First-principles data

With r²SCAN, we obtain for an O atom (neighbours Zn at 1.94 Å (which has 4 O), In at 2.04 Å (5 O), In at 2.20 Å (3 O); 3.68 Å from the defect) at an O vacancy holding one H (charge -1; as H on metal; the missing O was bonded to 2 In and 1 Ga; nearest metals Ga at 1.7 Å, In at 1.9 Å, Ga at 3.3 Å, Zn at 3.6 Å and In at 3.7 Å) in amorphous InGaZnO4 of low density (4.75 g/cm³) (remark: not checked against measurements; a learned potential made the glass; it may ionize in a larger cell; metals trap two of the electrons, and in HSE06 such forms are almost never as stable as charge +1; without the cell's charged background, about 0.2 eV higher per unit of positive charge; with the core hole its sign may differ) an initial-state O 1s core-level shift (CLS) from the mean O binding energy in the defect-free film of -0.86 eV and a change in the atom's initial-state O 1s binding energy on introducing the defect of -0.75 eV.